1. Ge1 Ni1 O4 Zn1 [Cmcm], F incorporated on the O sublattice (F_O) (3-fold site), 12.5% F substitution: MS2 (remark: not the ground state; doubtful: the moment doesn't fit the electron count, so bands are partly filled on this k-mesh) total spin magnetic moment of the cell 3.124 Bohr magnetons, largest atomic spin magnetic moment 1.695 Bohr magnetons
2. orthorhombic perovskite KNbO₃, Ga incorporated on the Nb sublattice (Ga_Nb), on 1 of 6 sublattice sites: DFT-PBEsol total spin magnetic moment of the cell 1.907 Bohr magnetons, largest atomic spin magnetic moment 0.153 Bohr magnetons